Relaxed structures from a DFT study of these cases:
- W on Zn's site with added H near the interface of amorphous HfO2 on amorphous InGaZn4O7
- W on Zn's site near the interface of amorphous HfO2 on amorphous InGaZn4O7

They can include metastable forms and reference structures, such as a clean host or a free molecule. Learned potentials proposed many of the starting structures, and made any amorphous part.

A periodic cell (Ga11HHf40In11O157WZn43, charge +4, net moment 1 μB), relaxed in r2SCAN:
264
Lattice="11 0 0 0 11 0 0 0 26.5684" pbc="T T T"
O 4.352 8.651 0.175
O 10.99 7.132 0.534
O 2.941 6.483 0.66
In 1.593 2.481 0.824
O 9.726 9.487 0.876
O 6.741 8.921 0.963
Zn 0.172 10.777 1.013
Zn 7.345 7.079 1.101
O 6.196 5.492 1.333
Zn 5.995 1.794 1.449
O 1.361 4.432 1.413
Zn 2.794 8.345 1.443
O 5.253 10.992 1.518
O 1.827 9.941 1.599
In 7.986 10.454 1.593
Zn 4.446 6.011 1.91
Zn 3.384 0.02 2.027
O 10.975 1.536 1.996
Zn 10.203 7.934 2.131
O 7.89 1.39 2.287
O 2.728 1.807 2.434
O 9.047 4.077 2.496
Zn 7.072 4.312 2.588
Zn 5.492 9.137 2.553
Ga 9.401 2.309 2.68
O 8.484 7.192 2.755
O 5.659 3.055 2.875
O 4.179 7.758 2.863
Zn 1.583 5.096 3.165
O 3.575 5.302 3.529
O 0.238 6.472 3.525
O 7.095 9.893 3.615
Zn 1.055 1.734 3.703
In 3.801 3.116 3.719
O 10.303 9.127 3.873
O 4.112 10.449 3.858
In 9.205 5.608 3.974
Zn 5.863 0.177 4.42
O 9.99 1.789 4.449
O 1.775 3.43 4.366
Zn 8.228 8.539 4.367
O 7.329 4.684 4.54
Ga 3.666 6.957 4.533
Ga 0.463 7.9 4.655
Zn 10.126 10.878 4.653
O 2.263 8.32 4.859
O 4.955 1.865 5.118
Ga 2.843 10.07 5.059
O 1.362 0.29 5.174
Zn 6.379 3.169 5.189
O 8.265 7.086 5.632
O 5.128 7.342 5.629
O 10.132 4.854 5.738
Zn 1.096 4.5 5.844
Zn 6.573 6.03 5.759
Zn 9.575 2.992 5.992
O 2.479 5.902 5.953
O 9.1 10.292 6.2
O 0.056 7.666 6.42
O 6.267 10.739 6.484
O 5.549 4.453 6.609
O 7.867 2.304 6.719
Zn 5.563 8.903 6.654
O 3.721 9.987 6.707
Zn 4.562 0.96 6.756
Ga 1.11 1.24 6.775
O 0.403 2.9 6.918
Ga 7.92 0.438 6.975
Zn 3.887 5.199 7.106
Zn 2.065 7.409 7.12
In 9.506 6.354 7.194
Zn 10.486 9.368 7.262
O 2.692 1.156 7.76
O 0.067 0.188 7.877
O 7.841 5.341 8.144
In 6.658 3.536 8.189
O 1.577 8.937 8.18
O 3.722 6.911 8.28
O 5.258 1.924 8.364
Ga 2.776 10.338 8.376
O 2.64 4.217 8.486
O 6.549 8.314 8.528
Zn 0.693 3.763 8.692
O 10.771 5.471 8.718
O 9.74 8.105 8.767
O 7.86 0.198 8.902
Zn 3.463 2.558 8.971
Zn 5.904 0.257 9.098
Zn 4.629 8.294 9.319
O 4.359 10.168 9.362
In 6.627 6.37 9.486
Ga 0.416 0.569 9.646
O 5.286 4.707 9.635
In 8.199 9.216 9.582
In 3.4 5.643 9.935
O 0.453 2.323 9.982
In 0.566 8.636 9.963
O 1.986 10.713 10.199
O 7.15 3.055 10.29
Ga 9.949 5.828 10.279
O 10.304 10.279 10.441
Zn 7.755 1.299 10.662
O 5.202 7.21 10.841
O 2.345 7.713 10.778
O 3.658 2.303 10.925
O 8.207 6.234 10.919
O 6.083 0.328 11.182
Zn 5.327 3.416 11.176
In 3.917 0.177 11.281
O 9.98 4.293 11.348
O 0.011 7.011 11.286
Zn 8.005 4.254 11.462
H 3.244 8.815 11.586
Zn 10.661 2.503 11.704
O 7.994 9.193 11.667
O 9.011 1.403 12.156
W 1.72 6.659 12.241
O 3.909 9.254 12.177
Zn 9.465 10.426 12.156
Zn 2.578 2.389 12.51
O 1.222 5.002 12.646
Zn 8.065 7.455 12.558
Ga 4.883 7.699 12.64
O 3.489 6.423 12.852
Zn 6.641 10.636 12.859
O 5.234 3.931 13.038
Zn 10.175 4.986 13.143
O 0.806 1.945 13.176
O 3.886 0.86 13.335
O 8.191 4.038 13.393
O 6.358 7.017 13.496
O 1.363 7.858 13.545
O 6.634 1.517 13.823
Ga 8.319 2.223 13.772
O 9.408 6.684 13.82
O 10.113 10.023 13.881
Zn 6.56 4.975 14.057
Zn 0.618 0.255 14.235
Zn 3.862 4.971 14.208
O 2.954 3.218 14.278
Zn 10.504 8.187 14.421
O 7.088 9.613 14.372
Hf 4.926 2.232 14.58
O 4.409 8.48 14.702
Zn 3.934 10.442 14.754
O 10.651 4.446 14.954
O 9.288 1.503 15.132
Hf 1.116 3.094 15.121
O 1.985 10.091 15.105
Hf 2.432 7.991 15.475
Hf 8.71 10.283 15.506
O 2.906 6.015 15.576
Hf 6.41 7.924 15.556
O 5.219 3.973 15.684
Hf 9.222 5.701 15.748
O 7.191 5.993 15.668
O 0.846 1.337 15.923
O 4.775 0.831 16.037
O 0.483 7.584 16.011
O 8.542 8.236 16.015
O 8.278 3.965 16.25
O 10.41 9.953 16.551
O 7.619 0.472 16.658
O 1.822 3.701 16.864
O 5.158 6.645 16.98
Hf 8.819 2.195 17.144
O 5.9 9.188 17.056
Hf 1.326 10.668 17.127
O 2.756 8.921 17.229
Hf 6.53 4.675 17.331
Hf 3.274 5.061 17.367
O 9.792 6.183 17.562
Hf 5.864 0.215 17.747
Hf 10.391 8.131 17.72
O 10.148 3.593 18.132
O 2.079 1.065 18.248
O 10.177 1.074 18.241
O 7.212 2.811 18.212
Hf 4.468 8.097 18.231
O 4.789 4.209 18.352
Hf 0.869 2.583 18.607
O 3.019 6.535 18.64
O 7.452 5.754 18.708
O 0.419 9.676 18.741
O 8.819 8.75 18.884
O 4.621 10.053 18.944
O 7.398 0.234 19.123
O 5.117 1.592 19.265
O 2.244 4.081 19.274
Hf 9.285 5.115 19.335
O 0.482 7.238 19.381
Hf 9.353 10.71 19.601
O 5.59 7.596 19.852
Hf 4.143 3.357 20.117
Hf 7.112 1.999 20.33
Hf 1.723 5.835 20.327
Hf 7.622 7.905 20.335
O 8.501 3.655 20.44
O 0.517 2.172 20.545
Hf 4.318 0.094 20.609
Hf 1.077 8.955 20.554
O 10.818 4.894 20.742
O 2.373 10.512 20.654
O 8.919 1.203 20.837
O 8.849 6.512 20.926
O 3.301 1.849 21.148
O 5.861 3.508 21.097
O 2.615 7.672 21.066
O 10.794 10.461 21.111
O 3.529 5.051 21.305
O 8.305 9.6 21.286
O 6.094 0.646 21.536
Hf 9.88 2.794 21.679
Hf 4.68 7.411 21.747
Hf 1.547 0.943 21.898
O 4.702 9.517 21.873
O 10.924 7.978 22.064
O 6.681 8.054 22.21
O 1.345 5.85 22.427
Hf 10.1 6.027 22.574
O 7.852 2.577 22.71
O 5.751 5.927 22.69
Hf 6.536 10.103 22.772
O 1.63 3.096 22.902
Hf 9.904 9.89 22.924
O 10.781 1.221 23.011
Hf 6.501 4.095 22.996
O 1.445 9.736 22.974
O 10.248 4.024 23.247
Hf 2.852 4.536 23.217
Hf 1.61 7.699 23.41
O 8.227 5.511 23.467
O 3.658 7.422 23.464
O 4.598 3.472 23.646
O 8.268 10.907 23.58
O 2.564 0.885 23.706
O 8.88 8.224 23.754
Hf 7.081 7.121 24.135
O 5.701 0.617 24.294
O 10.986 6.772 24.472
O 6.074 8.936 24.547
Hf 0.411 2.54 24.57
Hf 7.737 1.508 24.704
O 2.47 5.708 24.837
O 10.721 9.773 24.82
Hf 4.074 1.869 24.905
O 7.126 3.578 24.991
Zn 9.054 4.213 24.966
Hf 1.827 10.45 24.951
O 9.489 2.142 25.213
O 5.606 6.153 25.314
O 2.125 8.456 25.254
O 2.356 2.982 25.464
Hf 3.911 7.191 25.509
O 10.906 4.185 25.745
Hf 9.874 8.116 25.654
O 3.615 0.07 25.874
O 8.208 7.016 25.916
O 0.844 0.927 26.016
Hf 5.539 10.197 26.12
O 7.296 0.365 26.329
Zn 5.867 4.406 26.264
Hf 1.102 5.649 26.394
O 5.041 2.637 26.494

A periodic cell (Ga11HHf40In11O157WZn43, charge +3), relaxed in r2SCAN:
264
Lattice="11 0 0 0 11 0 0 0 26.5684" pbc="T T T"
O 4.359 8.644 0.175
O 10.996 7.124 0.524
O 2.952 6.478 0.67
In 1.6 2.471 0.84
O 9.741 9.477 0.871
O 6.747 8.917 0.951
Zn 0.187 10.765 1.022
Zn 7.35 7.074 1.093
O 6.204 5.486 1.329
O 1.361 4.426 1.429
Zn 5.986 1.799 1.47
Zn 2.831 8.334 1.483
O 5.261 10.991 1.502
O 1.851 9.931 1.576
In 7.997 10.452 1.577
Zn 4.455 5.988 1.934
Zn 3.397 0.016 2.043
O 10.979 1.531 1.992
Zn 10.22 7.917 2.137
O 7.892 1.398 2.239
O 2.734 1.797 2.448
O 9.04 4.076 2.512
Zn 5.509 9.129 2.55
Zn 7.065 4.328 2.625
Ga 9.398 2.307 2.674
O 8.49 7.181 2.729
O 5.64 3.078 2.865
O 4.218 7.733 2.888
Zn 1.581 5.092 3.189
O 3.57 5.291 3.542
O 0.234 6.47 3.529
O 7.125 9.895 3.587
Zn 1.048 1.718 3.713
In 3.8 3.107 3.754
O 4.128 10.414 3.85
O 10.317 9.114 3.872
In 9.192 5.613 3.992
Zn 8.23 8.531 4.342
O 9.975 1.764 4.432
O 1.768 3.416 4.373
Zn 5.877 0.115 4.456
O 7.324 4.675 4.581
Ga 3.689 6.935 4.578
Ga 0.475 7.89 4.671
Zn 10.12 10.855 4.668
O 2.275 8.308 4.828
O 4.964 1.819 5.092
Ga 2.869 10.041 5.068
O 1.377 0.26 5.161
Zn 6.38 3.137 5.192
O 8.3 7.083 5.579
O 10.127 4.847 5.745
O 5.123 7.286 5.721
Zn 1.092 4.476 5.865
O 2.453 5.905 5.947
Zn 6.603 5.984 5.907
Zn 9.542 2.983 5.968
O 9.124 10.292 6.232
O 0.072 7.672 6.443
O 6.28 10.71 6.471
O 5.444 4.346 6.57
O 7.844 2.301 6.713
O 3.746 9.947 6.716
Zn 4.605 0.936 6.752
Ga 1.117 1.205 6.76
Zn 5.555 8.841 6.827
O 0.356 2.839 6.871
Ga 7.915 0.431 6.985
Zn 3.852 5.188 7.126
In 9.469 6.373 7.185
Zn 2.027 7.365 7.179
Zn 10.5 9.353 7.319
O 2.713 1.119 7.715
O 0.098 0.165 7.892
O 7.608 5.478 7.935
In 6.588 3.56 8.178
O 1.621 8.927 8.247
O 2.564 4.076 8.329
O 5.272 1.862 8.38
O 3.583 6.801 8.387
Ga 2.822 10.332 8.374
O 6.597 8.353 8.494
Zn 0.608 3.724 8.629
O 10.643 5.394 8.667
O 9.807 8.084 8.83
O 7.881 0.192 8.899
Zn 3.473 2.504 8.931
Zn 5.904 0.168 9.132
In 6.463 6.45 9.438
O 4.351 10.057 9.435
Ga 0.404 0.606 9.648
O 5.178 4.722 9.622
In 8.22 9.188 9.56
Zn 4.06 8.128 9.717
O 0.37 2.355 9.97
In 3.106 5.354 9.955
In 0.679 8.738 10.08
O 7.202 3.177 10.229
O 2.011 10.82 10.194
Ga 9.971 5.925 10.251
O 10.335 10.311 10.475
Zn 7.775 1.395 10.576
O 8.197 6.309 10.82
O 3.623 2.355 10.907
O 5.352 7.365 10.956
O 2.489 8.071 11.006
O 6.08 0.568 11.119
Zn 5.345 3.428 11.147
O 0.168 6.994 11.206
In 3.896 0.224 11.272
Zn 8.024 4.36 11.445
O 10.001 4.39 11.352
H 5.415 9.262 11.386
O 7.964 9.251 11.649
Zn 10.638 2.583 11.707
O 9.003 1.462 12.117
Zn 9.411 10.494 12.144
W 1.869 6.643 12.182
O 4.947 9.511 12.21
Zn 2.558 2.466 12.488
Zn 8.014 7.482 12.502
O 1.265 5.057 12.745
Ga 4.913 7.7 12.782
Zn 6.586 10.65 12.827
O 3.572 6.4 12.91
O 5.252 3.882 13.028
Zn 10.233 5.066 13.131
O 0.795 1.999 13.169
O 3.82 0.856 13.325
O 8.188 4.057 13.375
O 1.436 7.896 13.505
O 6.408 6.971 13.572
Ga 8.302 2.24 13.731
O 6.633 1.48 13.824
O 9.399 6.737 13.784
O 10.127 10.057 13.848
Zn 6.573 4.959 14.075
Zn 0.628 0.294 14.21
O 2.963 3.228 14.288
Zn 3.894 4.962 14.251
Zn 10.586 8.205 14.269
O 7.138 9.591 14.381
Hf 4.925 2.231 14.533
O 4.356 8.484 14.632
Zn 3.924 10.459 14.792
O 10.651 4.471 14.946
O 9.267 1.517 15.102
Hf 1.117 3.126 15.11
O 1.975 10.125 15.11
Hf 2.386 7.977 15.43
Hf 8.726 10.304 15.47
O 2.908 6.025 15.603
Hf 6.489 7.937 15.569
O 5.271 3.974 15.652
Hf 9.255 5.748 15.735
O 7.229 6.005 15.718
O 0.826 1.372 15.918
O 4.776 0.844 16.023
O 0.426 7.559 15.95
O 8.545 8.248 16.079
O 8.313 3.992 16.261
O 10.42 9.959 16.526
O 7.634 0.471 16.656
O 1.817 3.72 16.869
O 5.169 6.641 16.99
O 5.866 9.207 17.023
Hf 8.829 2.209 17.121
Hf 1.316 10.684 17.108
O 2.732 8.914 17.201
Hf 6.55 4.693 17.329
Hf 3.27 5.077 17.388
O 9.797 6.189 17.57
Hf 5.869 0.225 17.729
Hf 10.371 8.149 17.683
O 10.153 3.595 18.143
O 2.083 1.073 18.236
O 10.18 1.078 18.229
O 7.222 2.811 18.201
Hf 4.454 8.11 18.202
O 4.794 4.206 18.338
Hf 0.875 2.59 18.597
O 7.452 5.766 18.732
O 3.021 6.55 18.658
O 0.406 9.68 18.723
O 8.819 8.752 18.883
O 4.615 10.064 18.924
O 7.392 0.231 19.119
O 5.119 1.599 19.256
O 2.249 4.09 19.276
Hf 9.293 5.123 19.335
O 0.484 7.241 19.372
Hf 9.35 10.713 19.587
O 5.58 7.613 19.835
Hf 4.149 3.36 20.109
Hf 7.117 2.003 20.316
Hf 1.719 5.846 20.327
Hf 7.618 7.898 20.322
O 8.502 3.662 20.439
O 0.526 2.18 20.542
Hf 1.069 8.958 20.532
Hf 4.319 0.094 20.595
O 2.371 10.515 20.638
O 10.821 4.898 20.743
O 8.923 1.209 20.823
O 8.854 6.519 20.931
O 3.306 1.851 21.141
O 5.863 3.506 21.094
O 2.603 7.684 21.077
O 10.792 10.463 21.101
O 3.542 5.072 21.294
O 8.301 9.598 21.277
O 6.095 0.645 21.522
Hf 9.885 2.799 21.673
Hf 4.68 7.406 21.731
Hf 1.551 0.943 21.891
O 4.696 9.518 21.866
O 10.926 7.986 22.052
O 6.677 8.054 22.197
O 1.348 5.856 22.426
Hf 10.102 6.034 22.578
O 7.858 2.575 22.703
O 5.763 5.923 22.672
Hf 6.536 10.104 22.758
O 1.653 3.116 22.912
Hf 9.905 9.882 22.912
O 10.789 1.234 23
Hf 6.51 4.093 22.993
O 1.449 9.749 22.966
O 10.256 4.027 23.241
Hf 2.871 4.56 23.211
Hf 1.617 7.712 23.392
O 8.231 5.506 23.466
O 3.66 7.382 23.454
O 4.605 3.477 23.645
O 8.272 10.904 23.564
O 2.552 0.899 23.707
O 8.884 8.215 23.739
Hf 7.08 7.12 24.124
O 5.707 0.62 24.28
O 10.996 6.78 24.459
O 6.074 8.934 24.532
Hf 0.43 2.539 24.568
Hf 7.745 1.501 24.698
O 10.723 9.764 24.807
Hf 4.08 1.871 24.904
O 2.477 5.69 24.853
O 7.135 3.573 24.987
Zn 9.064 4.204 24.959
Hf 1.833 10.452 24.95
O 9.499 2.139 25.199
O 2.144 8.457 25.233
O 5.609 6.148 25.302
O 2.364 2.968 25.489
Hf 3.91 7.183 25.513
Hf 9.88 8.11 25.65
O 10.916 4.182 25.741
O 3.625 0.064 25.855
O 8.21 7.017 25.903
O 0.846 0.919 26.015
Hf 5.545 10.191 26.114
O 7.317 0.333 26.299
Zn 5.882 4.402 26.267
Hf 1.114 5.636 26.411
O 5.058 2.628 26.485

A periodic cell (Ga11HHf40In11O157WZn43, charge +3), relaxed in r2SCAN:
264
Lattice="11 0 0 0 11 0 0 0 26.5684" pbc="T T T"
O 4.339 8.62 0.155
O 10.966 7.104 0.52
O 2.925 6.465 0.662
In 1.563 2.459 0.838
O 6.73 8.916 0.949
O 9.721 9.466 0.878
Zn 0.164 10.756 1.041
Zn 7.328 7.071 1.099
O 6.184 5.48 1.333
Zn 5.968 1.781 1.444
O 1.334 4.415 1.433
Zn 2.801 8.331 1.441
O 5.224 10.975 1.509
O 1.824 9.921 1.611
In 7.982 10.453 1.569
Zn 4.435 6.003 1.916
O 10.954 1.522 2.023
Zn 3.367 0.01 2.069
Zn 10.205 7.91 2.134
O 7.879 1.388 2.272
O 2.703 1.798 2.458
O 9.02 4.078 2.548
Zn 5.494 9.14 2.546
Zn 7.041 4.322 2.635
Ga 9.38 2.308 2.705
O 8.476 7.185 2.743
O 5.622 3.059 2.847
O 4.19 7.757 2.869
Zn 1.573 5.106 3.178
O 3.563 5.312 3.546
O 0.23 6.491 3.535
O 7.102 9.9 3.59
Zn 1.04 1.737 3.736
In 3.789 3.116 3.737
O 10.306 9.143 3.884
O 4.112 10.451 3.89
In 9.174 5.623 4.016
Zn 8.212 8.533 4.334
Zn 5.873 0.172 4.426
O 1.763 3.441 4.385
O 9.981 1.797 4.475
O 7.29 4.702 4.588
Ga 3.692 6.97 4.554
Ga 0.478 7.92 4.664
Zn 10.098 10.883 4.677
O 2.283 8.34 4.877
O 4.955 1.864 5.125
Ga 2.859 10.087 5.117
O 1.383 0.312 5.227
Zn 6.358 3.184 5.244
O 8.299 7.108 5.608
O 5.149 7.335 5.664
O 10.121 4.874 5.772
Zn 1.084 4.524 5.861
Zn 6.612 6.018 5.93
Zn 9.586 3.005 6.026
O 2.457 5.928 5.968
O 9.112 10.345 6.257
O 0.084 7.693 6.433
O 6.283 10.735 6.444
O 5.485 4.404 6.648
O 7.869 2.336 6.748
Zn 5.566 8.9 6.705
Zn 4.611 0.954 6.784
Ga 1.128 1.272 6.824
O 3.747 10.004 6.77
Ga 7.892 0.469 7.009
O 0.422 2.935 6.958
Zn 3.847 5.196 7.099
In 9.508 6.408 7.221
Zn 2.064 7.441 7.159
Zn 10.531 9.421 7.27
O 2.711 1.177 7.812
O 0.074 0.247 7.933
O 7.668 5.497 7.964
In 6.681 3.575 8.227
O 1.573 9.006 8.19
O 3.723 6.905 8.289
O 5.283 1.957 8.362
Ga 2.785 10.377 8.437
O 2.641 4.258 8.543
O 6.471 8.33 8.589
O 9.728 8.152 8.703
Zn 0.693 3.797 8.753
O 10.675 5.449 8.763
O 7.789 0.232 8.929
Zn 3.505 2.604 8.973
Zn 5.849 0.384 9.299
Zn 4.545 8.305 9.358
In 6.603 6.367 9.548
In 8.195 9.239 9.508
O 4.337 10.205 9.498
Ga 0.374 0.618 9.713
O 5.348 4.61 9.756
In 3.518 5.611 9.955
In 0.524 8.686 9.987
O 0.419 2.371 10.06
O 7.407 3.171 10.258
O 1.932 10.712 10.285
Ga 10.03 5.9 10.383
O 10.222 10.344 10.447
O 2.244 7.56 10.621
Zn 7.866 1.367 10.652
O 3.626 2.312 10.919
O 8.222 6.242 10.898
O 5.051 7.114 10.864
Zn 5.494 3.121 11.248
O 6.021 0.836 11.263
In 3.745 0.242 11.399
O 10.938 7.187 11.362
H 5.629 9.381 11.399
O 10.135 4.426 11.541
O 2.148 4.902 11.512
Zn 8.158 4.311 11.588
O 7.883 9.192 11.558
Zn 10.572 2.553 11.783
O 4.977 9.478 12.113
Zn 2.374 2.996 12.203
W 1.863 6.658 12.198
Zn 9.286 10.432 12.152
O 8.969 1.455 12.258
Zn 8.117 7.506 12.519
Ga 4.894 7.695 12.741
O 0.877 1.94 13.092
O 5.25 3.861 13.088
Zn 10.794 5.417 13.118
O 3.546 6.435 13.066
Zn 6.285 10.901 13.06
O 4.057 0.704 13.432
O 8.185 4.12 13.509
O 6.433 7.019 13.473
O 1.496 7.945 13.473
O 10.123 10.033 13.808
Ga 8.303 2.318 13.883
Zn 6.514 5.059 13.937
O 9.391 6.73 13.85
O 6.619 1.631 14.038
Zn 0.703 0.194 14.104
O 2.896 3.223 14.15
Zn 3.847 4.958 14.315
Zn 10.616 8.196 14.266
O 7.096 9.656 14.33
Hf 4.822 2.275 14.621
O 4.421 8.47 14.62
O 10.704 4.336 14.773
Zn 3.983 10.41 14.948
Hf 1.105 2.951 15.064
O 2.022 10.059 15.063
O 9.299 1.519 15.183
Hf 2.441 7.927 15.408
Hf 8.691 10.351 15.426
Hf 9.162 5.448 15.534
O 7.166 5.952 15.64
Hf 6.465 7.945 15.553
O 2.832 5.977 15.674
O 0.848 1.204 15.855
O 4.933 3.997 15.852
O 0.498 7.686 15.951
O 4.709 0.883 16.125
O 8.438 8.356 16.117
O 8.152 3.83 16.206
O 10.347 9.963 16.504
O 7.567 0.457 16.646
O 1.835 3.545 16.82
O 5.234 6.654 16.991
O 5.79 9.212 16.983
Hf 1.298 10.541 17.056
Hf 8.747 2.137 17.206
O 2.794 8.889 17.167
O 9.722 6.106 17.309
Hf 6.514 4.719 17.367
Hf 3.264 4.909 17.36
Hf 10.194 8.096 17.533
Hf 5.824 0.193 17.751
O 10.159 3.565 18.07
O 2.026 0.932 18.209
Hf 4.432 8.039 18.207
O 10.152 1.028 18.26
O 7.172 2.831 18.263
O 4.824 4.258 18.462
Hf 0.851 2.468 18.559
O 2.993 6.459 18.601
O 0.371 9.496 18.641
O 7.517 5.771 18.72
O 8.758 8.704 18.897
O 4.644 9.989 18.967
O 7.397 0.27 19.103
O 2.24 3.989 19.228
O 5.073 1.558 19.273
Hf 9.397 5.145 19.261
O 0.309 7.014 19.341
Hf 9.295 10.664 19.601
O 5.567 7.534 19.842
Hf 4.124 3.299 20.135
Hf 7.119 2.009 20.349
Hf 1.709 5.764 20.271
Hf 7.601 7.813 20.326
O 8.55 3.658 20.373
O 0.534 2.094 20.515
Hf 1.008 8.857 20.455
Hf 4.289 0.034 20.608
O 2.335 10.406 20.616
O 8.921 1.182 20.841
O 10.829 4.765 20.753
O 8.864 6.455 20.931
O 2.572 7.623 20.983
O 5.839 3.478 21.116
O 10.784 10.396 21.06
O 3.269 1.768 21.163
O 3.493 4.999 21.291
O 8.274 9.561 21.278
O 6.082 0.59 21.507
Hf 9.913 2.795 21.617
Hf 4.65 7.382 21.722
Hf 1.519 0.84 21.876
O 4.665 9.473 21.891
O 10.893 7.961 22.042
O 6.658 8.015 22.192
O 1.315 5.842 22.403
Hf 10.092 5.973 22.557
O 7.817 2.568 22.667
O 5.721 5.903 22.672
Hf 6.532 10.063 22.744
O 1.602 3.097 22.901
Hf 9.887 9.872 22.899
O 10.768 1.17 22.986
Hf 6.475 4.079 23.002
O 1.42 9.733 22.979
O 10.22 3.982 23.239
Hf 2.823 4.533 23.205
O 3.6 7.353 23.43
Hf 1.564 7.692 23.389
O 8.208 5.49 23.472
O 4.563 3.456 23.646
O 8.247 10.888 23.558
O 2.498 0.884 23.721
O 8.841 8.226 23.754
Hf 7.061 7.1 24.127
O 5.677 0.601 24.281
Hf 0.404 2.494 24.547
O 10.954 6.755 24.451
O 6.043 8.91 24.529
Hf 7.713 1.485 24.674
O 10.696 9.746 24.806
Hf 4.045 1.851 24.897
Zn 9.043 4.172 24.949
O 2.438 5.67 24.851
O 7.108 3.55 24.986
Hf 1.798 10.429 24.959
O 9.471 2.107 25.18
O 2.106 8.431 25.236
O 5.577 6.124 25.298
O 2.329 2.944 25.487
Hf 3.877 7.16 25.49
Hf 9.849 8.095 25.642
O 10.893 4.147 25.738
O 3.597 0.04 25.856
O 8.18 7.003 25.911
O 0.813 0.894 26.035
Hf 5.517 10.175 26.102
O 7.275 0.35 26.311
Zn 5.851 4.386 26.268
Hf 1.077 5.612 26.402
O 5.018 2.618 26.482
